Calculated properties

| compound | case | method | remark | result |
|---|---|---|---|---|
| Ru(0001) slab with H adatoms in threefold fcc sites at full monolayer coverage | C atom (bonded to 3 H, and to Ru of the surface) of intact adsorbed CH3, 0.99 nm⁻² coverage | r2SCAN ΔSCF on r2SCAN+rVV10 geometries | not checked against measurements; at best metastable, as a reacted form is lower | work-function-corrected C 1s binding energy shift vs. C with 4 bonded H neighbours in CH₄ vapour (Φ of the adsorbate-free surface added) -3.15 eV; initial-state C 1s binding energy shift (vs. C bound to 4 H in gaseous CH₄, work function of the adsorbate-free surface added) 0.99 eV; final-state (FS) term of the C 1s CLS (ref. C bound to 4 H in CH₄ gas, adsorbate-free surface WF added) -4.14 eV |
| the gas-phase oxidative addition Pt(CH3)2(cod) + N2H4 → Pt(CH3)2(NH2)2(cod) | cod: 1,5-cyclooctadiene | ωB97M-V//ωB97X-D3(BJ) | spin-contaminated | κ_Eckart (highest TS, 100 °C) 1.7; κ_Eckart (highest TS, 200 °C) 1.4; κ_Eckart (highest TS, 300 °C) 1.2; κ_Eckart (highest TS, 400 °C) 1.2 |